Compound & Space group & Method & Result \\
\hline
Cd$_2$Zn$_3$S$_3$Te$_2$ & Cm & PET-OMat-S (machine-learned potential) & average volume per atom 25.9 A^3/atom \\
Zr$_2$Te$_3$SeCl$_4$ & Cm & r²SCAN+D3(BJ) & average volume per atom 28.0 A^3/atom \\
PtInSn & F-43m & PET-OMAD-S (machine-learned potential) & S-wave velocity of the polycrystalline material 1.509 km/s; Θ$_D$ (elastic) 181.6 K \\
InNbO$_4$ & C2/m & DFT-LDA & calculated direct band gap 3.727 eV \\